DFT results

| Compound | Symmetry | Functional | Surface energy σ [J/m²] |
|---|---|---|---|
| Ca2BN2Cl(100) slab | #62 | r2SCAN | 0.4 |